r2SCAN meta-GGA gives fcc Ir Σ7 (321)[1̄11] symmetrical tilt boundary containing Mg (substituting for Ir 1.4 Å from the boundary plane, one solute atom per 0.83 nm²) (remark: this method missed its lab check) an impurity segregation energy with respect to the substitutional position in bulk Ir (negative = attractive) of 0.08 eV.

r2SCAN meta-GGA predicts that Si at the coincidence interface of Ir(111) with N-terminated WC-type TaN(0001) (substituting on the most compressed Ir site, one solute atom per 1.02 nm², matched at 16:13 surface cells, rotated by 13.9°, TaN strained by 2.7% and 2.7%) (remark: not checked against measurements; an idealized interface, with no sites tried inside the TaN) has an impurity segregation energy with respect to the substitutional position in bulk Ir (negative = attractive) of -0.94 eV.

r2SCAN meta-GGA predicts that Mo at the coincidence interface of Ir(111) with O-terminated α-quartz SiO2(0001) (substituting on the most compressed Ir site, one solute atom per 0.83 nm², matched at 13:4 surface cells, rotated by 13.9°, SiO2 strained by -0.4% and -0.4%) (remark: not checked against measurements; an idealized interface, with no sites tried inside the SiO2; the partner has distorted) has an impurity segregation energy with respect to the substitutional position in bulk Ir (negative = attractive) of -0.60 eV.

r2SCAN meta-GGA predicts that silver at the coincidence-lattice interface of iridium (111) with the (0001) face of β-phase Si₃N₄ (substituting on the most open Ir site, one solute atom per 1.60 nm², matched at 25:3 surface cells, rotated by 30°, Si3N4 strained by 3.2% and 3.2%) (remark: not checked against measurements; an idealized interface, with no sites tried inside the Si3N4) has an impurity segregation energy with respect to the substitutional position in bulk Ir (negative = attractive) of -1.30 eV.

r2SCAN meta-GGA predicts that Co solute at the CSL-matched Ir(111)‖Ti(0001) interface (one solute atom per 1.02 nm², matched at 16:13 surface cells, rotated by 13.9°, Ti strained by 2.7% and 2.7%) (remark: not checked against measurements; an idealized interface, with no sites tried inside the Ti; the interface's composition is only metastable; a lower structure may exist) has a solute segregation energy to the lowest-energy site from a substitutional site in bulk Ir (negative if bound) of -0.13 eV.

r2SCAN meta-GGA predicts that W at the Ir(111)/α-Al₂O₃(0001) coincidence interface with Al-terminated α-Al₂O₃ (substituting on the most open Ir site, one solute atom per 0.77 nm², matched at 3:1 surface cells, rotated by 30°, Al2O3 strained by -1.1% and -1.1%) (remark: not checked against measurements; an idealized interface, with no sites tried inside the Al2O3; the cell's two interfaces act on each other across the thin layer) has an impurity segregation energy with respect to the substitutional position in bulk Ir (negative = attractive) of 0.50 eV.

RPBE predicts that manganese at the coincidence interface joining Ir(111) to bcc Ta(110) (one solute atom per 0.77 nm², matched at 6:5 surface cells, rotated by 19.5°, Ta strained by 0.8% and -1.3%) (remark: not checked against measurements; an idealized interface, with no sites tried inside the Ta) has a solute segregation energy to the lowest-energy site from a substitutional site in bulk Ir (negative if bound) of -0.02 eV.